Simulation summary

Task: estimate the mBJ result for Mg2SnGeP4 (I-4) (remark: doubtful).
Answer: average electron effective mass 0.50 m_0

Q: What does r2SCAN meta-GGA give for Y2PtP (Amm2)?
A: The mean atomic volume is 22 Å³ per atom.